Computed values

compound	space group	case	theory	remark	result
tetragonal AgCdCsS2	I-4m2, tetragonal	-	G0W0+BSE	-	median optical transition energy 6.173 eV
monoclinic O8PbSn3	Pm, monoclinic	-2% biaxial strain in the (001) plane	SCAN+rVV10	-	median optical transition energy 7.818 eV
orthorhombic CrSi2	Fddd, orthorhombic	-	r²SCAN	-	median optical transition energy 2.634 eV
monoclinic AgO3V	C2/m, monoclinic	on the lattice of AgTaO3	r²SCAN	-	median optical transition energy 4.953 eV
Ca5Bi2O2	P4/mmm	+3.6% biaxial strain in the (001) plane	MS2	-	median optical transition energy 3.551 eV; energy relative to the unstrained structure 22.92 meV/atom; average in-plane normal stress (+ tensile, − compressive) 3.899 GPa
Ruddlesden-Popper Ba2O4Zr	-	+3% uniaxial strain along [001]	WC	-	median optical transition energy 7.857 eV
orthorhombic Cd2S2SeTeZn2	Fmm2, orthorhombic	-	GAM	-	median optical transition energy 4.772 eV; total energy with respect to the C2-ordered phase 9.650 meV/atom
MgLi2SiS4	I-42m	-	LDA	-	median optical transition energy 6.945 eV
cubic perovskite KYbF3	Pm-3m	-	r²SCAN	4f levels left out	median optical transition energy 17.30 eV
rhombohedral AsInSeZn	R3m, rhombohedral	+4.5% biaxial strain in the (0001) plane	r²SCAN	-	median optical transition energy 3.881 eV; energy relative to the unstrained structure 36.00 meV/atom; average in-plane normal stress (+ tensile, − compressive) 4.560 GPa
monoclinic P3Sr	C2/m, monoclinic	at 3 GPa	mBJ	-	median optical transition energy 4.429 eV
CSe	Pnma	at 0.5 GPa	rev-vdW-DF2	-	median optical transition energy 3.881 eV